Simulation summary

Ir<sub>3</sub>Ru<sub>4</sub>Re (space group P3m1, No. 156) (-3% biaxial strain in the (11-20) plane) was studied in MACE-MPA-0 (machine-learned potential), where its ΔE vs. the undeformed cell equals 59.46 meV atom⁻¹ and its mean in-plane stress σ<sub>∥</sub> (positive = tensile) equals -23.00 GPa.

Within revPBE, CdPb<sub>3</sub>S<sub>4</sub> (space group Pmmm, No. 47) (+2% biaxial strain in the (001) plane) is found to have a ΔE vs. the undeformed cell of 5.700 meV atom⁻¹ and a mean in-plane stress σ<sub>∥</sub> (positive = tensile) of 1.767 GPa.

Within MACE-MPA-0 (machine-learned potential), Sr2Mn2O5 (space group Pbam) (+0.75% biaxial strain in the (010) plane) (remark: not the ground state) is found to have a ΔE vs. the undeformed cell of 0.657 meV atom⁻¹ and a mean in-plane stress σ<sub>∥</sub> (positive = tensile) of 1.054 GPa.

Within GFN1-xTB (tight binding), InGa6AlN8 (space group P-42m) (-2.4% biaxial strain in the (001) plane) is found to have a ΔE vs. the undeformed cell of 6.773 meV atom⁻¹ and a mean in-plane stress σ<sub>∥</sub> (positive = tensile) of -3.460 GPa.

Within PBE, ordered MgZr<sub>0.5</sub>Ti<sub>0.5</sub>S<sub>3</sub> (space group R3, No. 146) (-1% uniaxial strain along [11-20]) is found to have a ΔE vs. the undeformed cell of 0.564 meV atom⁻¹ and an applied uniaxial stress (σ > 0 for tension) of -0.883 GPa.

Al7P3As2Sb2 (space group R3m) (-4.5% biaxial strain in the (0001) plane) was studied in GFN1-xTB (tight binding), where its ΔE vs. the undeformed cell equals 42.96 meV atom⁻¹ and its mean in-plane stress σ<sub>∥</sub> (positive = tensile) equals -7.307 GPa.

WMoCuAl5 (space group P4/mmm) (+3% biaxial strain in the (110) plane, other dimensions held) was studied in SevenNet-l3i5 (machine-learned potential), where its ΔE vs. the undeformed cell equals 26.10 meV atom⁻¹ and its mean in-plane stress σ<sub>∥</sub> (positive = tensile) equals 8.613 GPa.

Within MACE-MPA-0 (machine-learned potential), a sheet of Nb2CO2 (+1% biaxial strain in its plane) is found to have a ΔE vs. the undeformed cell of 3.195 meV atom⁻¹ and an average in-plane stress (tensile positive) of 2.916 N/m.

Within PET-OMat-S (machine-learned potential), ordered Hf<sub>0.5</sub>Ti<sub>0.5</sub>O<sub>2</sub> (space group Cm, No. 8) (+1% uniaxial strain along [010]) is found to have a ΔE vs. the undeformed cell of 0.793 meV atom⁻¹ and an applied uniaxial stress (σ > 0 for tension) of 1.879 GPa.

Within rigid-ion Morse (force field), NiAs-type barium monoxide (space group P6<sub>3</sub>/mmc, No. 194) (-0.8% uniaxial strain along [1-100]) is found to have a ΔE vs. the undeformed cell of 0.208 meV atom⁻¹ and an applied uniaxial stress (σ > 0 for tension) of -0.393 GPa.

CdZnSSe (space group P3m1) (-1% biaxial strain in the (0001) plane) was studied in PBEsol+U, where its ΔE vs. the undeformed cell equals 1.564 meV atom⁻¹ and its mean in-plane stress σ<sub>∥</sub> (positive = tensile) equals -1.027 GPa.

Within PET-OMAD-S (machine-learned potential), Cu6ZnGe (space group P-6m2) (+1% uniaxial strain along [0001]) is found to have a ΔE vs. the undeformed cell of 0.641 meV atom⁻¹ and an applied uniaxial stress (σ > 0 for tension) of 1.671 GPa.